Formula & Symmetry & System & Theory & Remark & Result \\
\hline
Na$_2$LiRhH$_6$ & No. 164 & calcium dopant on a sodium site ($\mathrm{Ca_{Na}}$), 1 in every 6 substituted & DFT-PBEsol & - & theoretical width of the largest electronic gap close to E$_F$ 2.679 eV; theoretical electronic gap between occupied and empty levels 0.000 eV \\
SrRh$_2$O$_6$ & No. 162 & - & DFT-PBEsol & - & theoretical energy gap 0.00 eV \\
L12 Pt$_3$Sn & - & zinc dopant on a platinum site ($\mathrm{Zn_{Pt}}$), 1 in every 24 substituted & N12 & doubtful & substitutional energy -0.04 eV \\
Sr$_4$NiPd$_3$Se$_8$ & No. 12 & - & DFT-r2SCAN & doubtful: the gap is so narrow that the bands may be inverted & electron band mass 0.54 m_e \\
TaNbGe(001) & No. 62 & d$_{slab}$ = 12.7 Å & BEEF-vdW & - & work function 4.47 eV \\
Mg2HgZnTe4 & P3m1 & (11-20) surface, 11.2 Å film & SG4 & doubtful: it includes the strain energy of another functional's geometry & E$_{surf}$ 0.22 J/m² \\
ZrTiAs$_2$Te$_2$ & No. 44 & neutral vacant titanium site ($\mathrm{Va_{Ti}}$), 30-atom supercell, referenced to the pure elements & DFT-r2SCAN & - & E$_f$ 4.42 eV \\
YMoO$_4$ & No. 141 & - & r²SCAN+rVV10 & - & formation energy per atom -2.83 eV/atom \\
FeRh2Al3 & P4/mmm & - & DFT-r2SCAN & doubtful: it includes the strain energy of another functional's geometry & formation energy per atom -0.85 eV/atom \\
Hf$_2$GaC & No. 194 & zinc dopant on a gallium site ($\mathrm{Zn_{Ga}}$), 1 in every 8 substituted & DFT-r2SCAN & - & lattice parameter along the a axis 3.278 Å; unit-cell parameter c 13.94 Å; avg. dopant–NN distance (12 neighbors) 3.103 Å; relative change in volume per atom 0.128 % \\
Zr$_2$TiNbN$_4$(11$\bar{2}$0) & No. 187 & d$_{slab}$ = 7.6 Å & BEEF-vdW & doubtful: it includes the strain energy of another functional's geometry & E$_{surf}$ 2.41 J/m² \\
V$_4$Ni$_5$ & No. 139 & - & PET-OMat-S (machine-learned potential) & - & elastic constant C$_{44}$ 88.95 GPa; maximum zone-centre phonon frequency ω$_{max}$ of the modelled cell 329.0 cm-1; Poisson's ratio (Hill) 0.349; aggregate compressional wave velocity V$_P$ 6.054 km/s; isotropic aggregate V$_S$ 2.917 km/s; θ$_D$ from elastic constants 429.0 K \\
Ti$_2$W & No. 139 & neutral titanium-on-tungsten antisite ($\mathrm{Ti_{W}}$), in the titanium-rich limit, using a cell of 27 atoms & DFT-PBEsol & - & E$_f$ 0.01 eV \\
IrPd$_3$As$_8$ & No. 148 & - & DFT-r2SCAN & - & volume per atom 18.1 Å3/atom \\
HfPt$_2$S$_6$ & No. 148 & 2D form, 3-layer stack & rVV10 & - & electron band mass 1.06 m_e \\
Y4SiAs2Se & I-4m2 & S substituting for As (site 2 of 2), 1 in 8 & DFT-HSE06 & - & average DOS within approximately ±0.4 eV of the Fermi level 0.141 states/eV per atom \\
MgZn$_3$SeTe$_3$ & No. 8 & - & PET-OMAD-S (machine-learned potential) & - & wavenumber of the lowest-lying optical phonon at the Brillouin zone centre (negative if imaginary) 37.48 cm-1 \\
Sc$_2$SbTe & No. 194 & - & DFT-HSE06 & - & theoretical energy gap 0.00 eV \\
Hf6TiN7 & R-3 & neutral H interstitial, 28-atom cell & DFT-r2SCAN & - & maximum host-atom displacement Δr$_{max}$ 0.159 Å \\
Ag$_2$Al(100) & No. 15 & d$_{slab}$ = 7.1 Å & DFT-HSE06 & doubtful: it includes the strain energy of another functional's geometry & E$_{surf}$ 1.00 J/m² \\
Sr4CaS5 & I4/mmm & neutral H interstitial, 30-atom cell, from the pure elements & DFT (LDA) & doubtful: it includes the strain energy of another functional's geometry & E$_f$ 1.48 eV \\
Ti$_2$GaC MAX phase & No. 194 & - & DFT-PBEsol & - & formation energy per atom -0.84 eV/atom \\
Cs$_2$Pb$_2$STe$_2$(010) & No. 12 & d$_{slab}$ = 7.9 Å & DFT-PBEsol & - & electron affinity 2.46 eV \\
Pd6SnTe2 & P-62m & - & DFT-PBEsol & without LO-TO splitting & maximum zone-center phonon frequency (no LO-TO splitting) 188 cm-1 \\
TcP$_3$(010) & No. 62 & d$_{slab}$ = 7.7 Å & HISS & - & theoretical energy gap 0.00 eV \\
Ni$_2$GaS$_3$ & No. 9 & - & rMS-RPBEl & - & average DOS within approximately ±0.4 eV of the Fermi level 0.779 states/eV per atom \\
Ti$_7$Al & No. 225 & neutral aluminum-on-titanium antisite ($\mathrm{Al_{Ti}}$) (next to 2 Al and 10 Ti), in the titanium-rich limit, using a cell of 32 atoms & optB88-vdW & doubtful: it includes the strain energy of another functional's geometry & E$_f$ -0.18 eV \\
SrSi2 & P4332 & Ge substituting for Si, 1 in 16 & PET-OMat-S+D3(BJ) (machine-learned potential) & - & substitutional energy -0.07 eV \\
Ba2LuInSe5 & P21 & neutral In-on-Lu antisite, 36-atom cell & HISS & - & theoretical width of the largest electronic gap close to E$_F$ 2.376 eV; theoretical electronic gap between occupied and empty levels 2.376 eV \\
Na2LiCoH6 & P-3m1 & (11-20) surface, 10.0 Å film & DFT-PBEsol & - & theoretical smallest direct gap 1.346 eV \\
Ru$_3$Co$_2$Rh$_3$ & No. 25 & - & MACE-MPA-0 (machine-learned potential) & - & isotropic aggregate V$_S$ 3.487 km/s; θ$_D$ from elastic constants 488.0 K \\
BeH$_2$ & No. 122 & - & DFT-r2SCAN & - & lattice parameter along the a axis 4.002 Å; unit-cell parameter c 6.054 Å \\